Calculated properties

| formula | space group | theory | remark | hole mass (harmonic mean over directions) [m_e] |
|---|---|---|---|---|
| ordered Cs$_{0.5}$Rb$_{0.5}$CaCl$_{3}$ | P4/mmm | GGA-PBE | doubtful | 1.826 |
| InNbO$_{4}$ | P$\bar{4}$m2 | r²SCAN | - | 1.545 |